Calculated properties

Ti2Al5Ag (Amm2) was studied in LAK (remark: doubtful: it includes the strain energy of another functional's geometry), where its mixing energy relative to TiAg₃ and TiAl₃ in the P63/mmc structure equals -17.24 meV atom⁻¹. Within DFT (PBEsol), Ti2Al3Ag3 (Pm) (remark: doubtful: the cell and its end members may not have kept one structure) is found to have a mixing energy relative to TiAg₃ and TiAl₃ in the P63/mmc structure of -86.31 meV atom⁻¹.